Task: estimate the r²SCAN result for TiAu₄Ag in No. 12.
Answer: softest optical mode frequency at q = 0 (negative if unstable) 22.96 1/cm

Q: What does rVV10 give for AgAuBr₄ in No. 15?
A: The bulk modulus B0 is 24 GPa.